Formula, Symmetry, experiment, Functional, r2SCAN superconducting critical temperature from the anisotropic Eliashberg equations [K]
Cu₄Ga₃Ge, R3, -, anisotropic Eliashberg theory in r²SCAN, 2.8
ScSe, P63/mmc, -, anisotropic Eliashberg theory in r²SCAN, 3.0
Ti8C3N4, C2/m, -, anisotropic Eliashberg theory in r²SCAN, 0.0
TaBS, P-3m1, -, anisotropic Eliashberg theory in r²SCAN, 0.0
BaCd₁₇Pb, R3m, -, anisotropic Eliashberg theory in r²SCAN, 2.3
orthorhombic Ag₃Sn, -, superconducting temperature = 1.36 K, anisotropic Eliashberg theory in r²SCAN, 0.0
Mo₄ReSi₃, I4/mcm, -, anisotropic Eliashberg theory in r²SCAN, 7.6
CsLaNi4P4, P4/nmm, -, anisotropic Eliashberg theory in r²SCAN, 4.8
Hf₆NbN₈, Fm3̄m, -, anisotropic Eliashberg theory in r²SCAN, 12.6
Hf5NbN6, C2/m, -, anisotropic Eliashberg theory in r²SCAN, 13.1
Zr₃Ti₂Ir₃, P6₃/mcm, -, anisotropic Eliashberg theory in r²SCAN, 3.0
Pm3Pd20P6, Fm-3m, -, anisotropic Eliashberg theory in r²SCAN, 1.3
Zr₅Ge₃, P6₃/mcm, -, anisotropic Eliashberg theory in r²SCAN, 0.0
B1 holmium monosulfide, -, -, anisotropic Eliashberg theory in r²SCAN, 4.0
Sc₅O₆, C2/m, -, anisotropic Eliashberg theory in r²SCAN, 6.1
Pd3B, Pnma, -, anisotropic Eliashberg theory in r²SCAN, 0.0